compound  symmetry  case  theory  result
Ti<sub>3</sub>V<sub>2</sub>N<sub>5</sub>  #166  ε_[0001] = +2%, uniaxial  GFN1-xTB (tight binding)  strain energy 3.106 meV/atom; uniaxial stress (tension positive) 4.683 GPa
Pb<sub>2</sub>SnS<sub>2</sub>Te  #71  -4.5% biaxial strain parallel to (001)  LDA  strain energy 38.29 meV/atom; mean in-plane stress (negative in compression) -4.945 GPa
BPS<sub>4</sub>  #23  +2.4% biaxial strain parallel to (001)  PBEsol+D3  strain energy 6.221 meV/atom; mean in-plane stress (negative in compression) 2.061 GPa
ThGeSe  #139  ε_[100] = -1.2%, uniaxial  PET-OMat-S (machine-learned potential)  strain energy 1.528 meV/atom; uniaxial stress (tension positive) -1.667 GPa
Zn<sub>4</sub>Ga<sub>2</sub>O<sub>7</sub>  #194  +1.5% axial strain along [11-20] at fixed cross-section  MACE-MPA-0 (machine-learned potential)  strain energy 1.660 meV/atom; uniaxial stress (tension positive) 2.971 GPa
h-TiAl<sub>2</sub>  -  ε_[001] = +1.5%, uniaxial  MEAM (force field)  strain energy 1.392 meV/atom; uniaxial stress (tension positive) 1.844 GPa
PbMg<sub>2</sub>SeTe<sub>2</sub>  #44  ε_[010] = -1%, uniaxial  SCAN  strain energy 0.248 meV/atom; uniaxial stress (tension positive) -0.223 GPa
PbGe<sub>2</sub>SiO<sub>8</sub>  #5  +1% axial strain along [100] at fixed cross-section  SevenNet-l3i5 (machine-learned potential)  strain energy 0.104 meV/atom; uniaxial stress (tension positive) 0.200 GPa
SnWO<sub>5</sub>  #6  +0.75% biaxial strain parallel to (001)  PBEsol  strain energy 1.035 meV/atom; mean in-plane stress (negative in compression) 2.025 GPa
GaAl6P7  Cm  -3% biaxial strain in the (010) plane, other dimensions held  MACE-MPA-0+D3(BJ) (machine-learned potential)  strain energy 28.15 meV/atom; mean in-plane stress (negative in compression) -7.931 GPa
GeSiS4  I-4  +1.2% uniaxial strain along [110]  PBE  strain energy 0.263 meV/atom; uniaxial stress (tension positive) 0.291 GPa
ScAlO<sub>3</sub>  #8  -1% biaxial strain parallel to (100)  SevenNet-l3i5+D3(BJ) (machine-learned potential)  strain energy 1.070 meV/atom; mean in-plane stress (negative in compression) -1.631 GPa